crystal & symmetry & system & functional & remark & result \\
\hline
zircon-type LuVO4 & I41/amd & Al substituting for V, 1 in 6 & AM05 & - & M$_{tot}$ per cell 2 Bohr magnetons; max. atomic spin moment m$_{s}$ 0.389 Bohr magnetons \\
YTl$_{2}$GaI$_{6}$ & R3 & neutral yttrium antisite on the thallium site ($\mathrm{Y_{Tl}}$) (site 1 of 2), cell size N$_{atoms}$ = 30 & vdW-DF-cx & - & M$_{tot}$ per cell 2 Bohr magnetons; max. atomic spin moment m$_{s}$ 0.498 Bohr magnetons \\
barium indate & Pmm2 & cadmium on the indium site ($\mathrm{Cd_{In}}$) (6-fold site), 25% Cd substitution & TASK & doubtful & M$_{tot}$ per cell 0.375 Bohr magnetons; max. atomic spin moment m$_{s}$ 0.080 Bohr magnetons \\
In4Ga2AsSb5 & P3m1 & neutral Sb-on-In antisite (site 1 of 4), 36-atom cell & HISS & doubtful & M$_{tot}$ per cell 0.497 Bohr magnetons; max. atomic spin moment m$_{s}$ 0.059 Bohr magnetons \\
ZrSHBr & - & neutral bromine monovacancy ($\mathrm{V_{Br}}$) in a sheet, cell size N$_{atoms}$ = 48 & r2SCAN & - & M$_{tot}$ per cell 1 Bohr magnetons; max. atomic spin moment m$_{s}$ 0.082 Bohr magnetons \\
stannite Cu2CdSiTe4 & I-42m & Hf substituting for Cd, 1 in 4 & HSE06 & doubtful & M$_{tot}$ per cell 0.000 Bohr magnetons \\
D03 Fe$_{3}$Ga & - & arsenic on the iron site ($\mathrm{As_{Fe}}$) (next to 4 Fe and 4 Ga), substitution level 1/24 & PBEsol & doubtful & M$_{tot}$ per cell 46.26 Bohr magnetons \\
Rb$_{2}$TeAt$_{6}$ & I4/m & neutral tellurium antisite on the astatine site ($\mathrm{Te_{At}}$) (5-fold site), cell size N$_{atoms}$ = 36 & PBEsol & - & M$_{tot}$ per cell 0.945 Bohr magnetons; max. atomic spin moment m$_{s}$ 0.289 Bohr magnetons \\
Y3Sc4N7 & Immm & C substituting for N (site 3 of 4), 1 in 14 & PBEsol+SOC & doubtful: the moment doesn't fit the electron count, so bands are partly filled on this k-mesh & M$_{tot}$ per cell 0.748 Bohr magnetons; max. atomic spin moment m$_{s}$ 0.197 Bohr magnetons; maximum absolute site-resolved orbital moment m$_{orb}$ 0.001 Bohr magnetons \\
Ba$_{3}$In$_{2}$O$_{5}$Cl$_{2}$ & I4/mmm & neutral chlorine monovacancy ($\mathrm{V_{Cl}}$), cell size N$_{atoms}$ = 24 & HSE06 & doubtful & M$_{tot}$ per cell 0.500 Bohr magnetons; max. atomic spin moment m$_{s}$ 0.037 Bohr magnetons \\
LiVN2 & I-42d & Ti substituting for V, 1 in 10 & r²SCAN+D3(BJ) & - & M$_{tot}$ per cell 1 Bohr magnetons; max. atomic spin moment m$_{s}$ 0.059 Bohr magnetons \\
Ga$_{4}$B$_{3}$As$_{7}$ & Cm & zinc on the gallium site ($\mathrm{Zn_{Ga}}$) (site 3 of 4), substitution level 1/12 & PBEsol & doubtful & M$_{tot}$ per cell 0.239 Bohr magnetons; max. atomic spin moment m$_{s}$ 0.023 Bohr magnetons \\
BaHBr2 & P2/m & neutral H vacancy, 32-atom cell & r2SCAN & - & M$_{tot}$ per cell 1 Bohr magnetons; max. atomic spin moment m$_{s}$ 0.876 Bohr magnetons \\
Ge3Zr2TiO9 & P3 & Ga substituting for Ge (site 2 of 3), 1 in 9 & PBEsol & - & M$_{tot}$ per cell 1 Bohr magnetons; max. atomic spin moment m$_{s}$ 0.208 Bohr magnetons \\
3R beta-CuCNS & R3m & Ni substituting for Cu, 1 in 8 & r2SCAN & - & M$_{tot}$ per cell 0.997 Bohr magnetons; max. atomic spin moment m$_{s}$ 0.722 Bohr magnetons \\
CdCo$_{2}$F$_{6}$ & P$\bar{3}$1m & gallium on the cobalt site ($\mathrm{Ga_{Co}}$), substitution level 1/6 & PBEsol & doubtful: it relaxed to a cell whose proportions differ from the given one's by over 8% & M$_{tot}$ per cell 14.07 Bohr magnetons; max. atomic spin moment m$_{s}$ 2.516 Bohr magnetons \\